Calculated properties

Task: estimate the SevenNet-0 (machine-learned potential) result for Cu₂ZnSiS₃Se (space group Ama2, no. 40).
Answer: Debye temperature derived from elastic moduli 296.8 K

Task: estimate the DFT-PBEsol result for V₂Ni₁₃ (space group P1̄, no. 2).
Answer: Debye temperature derived from elastic moduli 510.2 K

Q: What does DFT-PBEsol give for WRuNi₂ (space group I4̄m2, no. 119)?
A: The Debye temperature derived from elastic moduli is 426.3 K.

Task: estimate the DFT-r2SCAN result for PdPt₃Ge₂ (space group Pmc2₁, no. 26).
Answer: Debye temperature derived from elastic moduli 212.6 K

Q: What does DFT-PBEsol give for K₂RbAuBr₂ (space group Imm2, no. 44)?
A: The Debye temperature derived from elastic moduli is 131.8 K.

Q: What does DFT-PBEsol give for RuNiSi (space group Pnma)?
A: The Debye temperature derived from elastic moduli is 496.1 K.

Task: estimate the DFT-PBEsol result for ScGe (space group P2₁/m, no. 11).
Answer: Debye temperature derived from elastic moduli 432.4 K

Task: estimate the PET-OMAD-S (machine-learned potential) result for La4RuAu3 (space group Pmm2) (remark: doubtful: it relaxed to a cell whose proportions differ from the given one's by over 8%).
Answer: Debye temperature derived from elastic moduli 134.9 K

Task: estimate the DFT-PBEsol result for Ca6SeTeS4 (space group C2).
Answer: Debye temperature derived from elastic moduli 379.4 K

Task: estimate the PET-OMat-S (machine-learned potential) result for Ta₄NiPt₃Si₄ (space group P4̄3m, no. 215).
Answer: Debye temperature derived from elastic moduli 175.1 K

Q: What does DFT-PBEsol give for Y₂Ni₃ (space group Cmce, no. 64)?
A: The Debye temperature derived from elastic moduli is 270.3 K.

Q: What does DFT-PBEsol give for MgBeSe₂ (space group I4̄2d, no. 122)?
A: The Debye temperature derived from elastic moduli is 322.2 K.

Q: What does DFT-PBEsol give for AuAlS2 (space group P42/m)?
A: The Debye temperature derived from elastic moduli is 143.9 K.

Task: estimate the MACE-MPA-0 (machine-learned potential) result for TaNbRu (space group Fmm2, no. 42).
Answer: Debye temperature derived from elastic moduli 310.3 K

Task: estimate the B3LYP result for Mg₄Zn₄SeTe₇ (space group Pmm2, no. 25).
Answer: Debye temperature derived from elastic moduli 218.2 K

Q: What does DFT-r2SCAN give for LaAgGa₂ (space group Cmcm, no. 63)?
A: The Debye temperature derived from elastic moduli is 275.5 K.

Q: What does DFT-r2SCAN give for TaCrMo₄ (space group P2/m, no. 10)?
A: The Debye temperature derived from elastic moduli is 427.2 K.

Q: What does MACE-MPA-0 (machine-learned potential) give for Ge₄Se₅O₃ (space group P1, no. 1)?
A: The Debye temperature derived from elastic moduli is 202.1 K.

Q: What does DFT-PBEsol give for La₃PAs₂ (space group Immm, no. 71)?
A: The Debye temperature derived from elastic moduli is 296.9 K.

Q: What does DFT-PBEsol give for HfIrCoIn (space group F4̄3m, no. 216)?
A: The Debye temperature derived from elastic moduli is 300.3 K.

Q: What does PET-MAD-S 1.6+D3(BJ) (machine-learned potential) give for InGa3Se4Te4 (space group P1)?
A: The Debye temperature derived from elastic moduli is 188.3 K.

Task: estimate the DFT-PBEsol result for Hf₂NiSi₂ (space group P4/mbm, no. 127).
Answer: Debye temperature derived from elastic moduli 414.2 K

Q: What does EAM (force field) give for Pd7Au2 (space group C2/m)?
A: The Debye temperature derived from elastic moduli is 235.8 K.

Q: What does MACE-MPA-0 (machine-learned potential) give for BaScCuSe₃ (space group Cmcm, no. 63)?
A: The Debye temperature derived from elastic moduli is 250.9 K.

Q: What does DFT-r2SCAN give for AgCuF6 (space group R-3)?
A: The Debye temperature derived from elastic moduli is 350.3 K.

Task: estimate the DFT-PBEsol result for HgGeSe (space group P3m1, no. 156).
Answer: Debye temperature derived from elastic moduli 144.6 K

Q: What does DFT-r2SCAN give for LaPtSi₂ (space group Cmcm, no. 63)?
A: The Debye temperature derived from elastic moduli is 343.5 K.

Task: estimate the MACE-MPA-0+D3(BJ) (machine-learned potential) result for K2Li2TiS4 (space group P1).
Answer: Debye temperature derived from elastic moduli 280.1 K

Q: What does DFT-PBEsol give for NaLiZnO2 (space group C2/m)?
A: The Debye temperature derived from elastic moduli is 413.2 K.

Q: What does DFT-PBEsol give for In₅GaSb₆ (space group C2, no. 5)?
A: The Debye temperature derived from elastic moduli is 201.6 K.

Task: estimate the DFT-PBEsol result for V₅Al (space group Cmmm, no. 65).
Answer: Debye temperature derived from elastic moduli 465.6 K

Q: What does DFT-PBEsol give for Sr₂NiF₆ (space group P3̄m1, no. 164)?
A: The Debye temperature derived from elastic moduli is 389.8 K.